First-principles data

TcSi in Pm-3m, #221
functional: r2SCAN+rVV10
net magnetic moment μ: 0.0 μB/atom

Li2EuGe in Fm-3m, #225
functional: r²SCAN
formation energy from the elements: -0.5 eV/atom